Q: What does PBEsol give for a single Sn atom adsorbed at an A-type, square-microfaceted step of Ru(0001)?
A: The distance to the closest Ru atom at the foot of the step is 2.75 Å, the adatom Bader charge at the step's foot is 0.33 e and the size of the Hirshfeld local spin moment at the step foot is 0.00 μB.